DFT results

Calculations on LiMg2NTe (space group P4/mmm) with revTPSS yield a volume of 16.0 Å³/atom.
With HSE06, we obtain for AsBr6Cs2Na (space group Fm-3m) a volume of 35.0 Å³/atom.
With rVV10, we obtain for W4STe7 (space group P3m1) a volume of 25.5 Å³/atom.
Calculations on Ba2BrInO3 (space group P4/nmm) (+2% biaxial strain parallel to (001)) with PBEsol yield a volume of 20.0 Å³/atom.
With HSE06, we obtain for Co2HfSi2 (space group I4/mmm) (+3% biaxial strain parallel to (100)) a volume of 13.5 Å³/atom.
Calculations on AgPd2W (space group P4/mmm) (-0.75% biaxial strain parallel to (001)) with r2SCAN yield a volume of 15.4 Å³/atom.
With vdW-DF3-opt1, we obtain for Hf2S4Se2Ti (space group P-3m1) a volume of 21.7 Å³/atom.
Calculations on Rb2AuH (space group R-3m) with HSE06 yield a volume of 35.8 Å³/atom.